Calculated properties

AuCuPdTi [I-4m2] by GGA-PBEsol -> longitudinal speed of sound in a polycrystal 4.603 km/s, transverse speed of sound in a polycrystal 2.099 km/s, elastic Debye temperature 288.9 K
AuCs2H5 [I4mm] by GGA-PBEsol -> elastic constant C13 9.00 GPa, elastic constant C33 18.44 GPa, elastic constant C44 5.28 GPa, Poisson's ratio (Hill average) 0.312, longitudinal speed of sound in a polycrystal 2.063 km/s, transverse speed of sound in a polycrystal 1.079 km/s
Ta2CaK2O7 [I4/mmm] by GGA-PBEsol -> bulk modulus 107 GPa
VCu2TeS3 [Cm], +0.75% (001) biaxial strain by r2SCAN+D3(BJ) (remark: without LO-TO splitting) -> highest zone-center phonon 472 cm⁻¹
LuNaO2 [R3m] by SCAN -> calculated smallest direct gap 3.898 eV
Sr2AgGa [Fm-3m] by LDA (remark: without LO-TO splitting) -> highest zone-center phonon 128 cm⁻¹
Cu4Zn5 [I4/mmm], lattice fixed to that of Au5Cu4 by MACE-MPA-0 (machine-learned potential) (remark: without LO-TO splitting) -> highest zone-center phonon 127 cm⁻¹
GaInLu2N4 [Amm2] by GGA-PBEsol (remark: without LO-TO splitting) -> highest zone-center phonon 606 cm⁻¹